Calculated properties

formula  symmetry  system  functional  result
Pb₆Ge₄Te₅S₅  Cm  -  PBE  magnetic moment 0.00 Bohr magnetons per atom
Ba₄ZnFe₄O₁₁  I4̄  -  r2SCAN+U  maximum on-site magnetic moment 3.69 μ_B; saturation magnetic polarisation Js 0.00 T; FM stabilisation energy against the most favourable competing order -143.6 meV per magnetic atom
LaAlF₆  Fm3̄m  -  r2SCAN0  calculated min. direct gap 10.49 eV; density 3.32 g/cm³; signed distance to the hull of all other phases (positive above) 87 meV/atom
BaGdI₅  C2/c  -  r2SCAN+rVV10  ΔEf -1.70 eV atom⁻¹
Mn₂PN₃  P3₁  -  r2SCAN+rVV10  density 4.48 g/cm³; cohesive energy (E_coh) 4.71 eV atom⁻¹
EuOI  P4/nmm  U: 5, valence: 3  r2SCAN+U, with Eu³⁺ and U = 5 eV  r2SCAN+U energy of the highest occupied 4f state -5.0 eV; position of the lowest unoccupied 4f level (r2SCAN+U) 0.8 eV
BaPd2As2  I4/mmm  -  r2SCAN  shear modulus 35 GPa; Young's modulus of elasticity 93 GPa
hexagonal perovskite CsVCl₃  -  -  PBE  magnetic moment 0.00 Bohr magnetons per atom
LiLuP₂Se₆  P3̄1c  -  r2SCAN+rVV10  V/N 24.7 Å³ per atom
Ba₃Fe₂RuO₉  P3̄m1  -  r2SCAN  magnetic moment 0.27 Bohr magnetons per atom
Li₃SbS₃  R3c  -  HSE06  calculated min. direct gap 3.37 eV
SrLaCuFeO5  Pmm2  -  r2SCAN+U  density 6.10 g/cm³; signed distance to the hull of all other phases (positive above) 38 meV/atom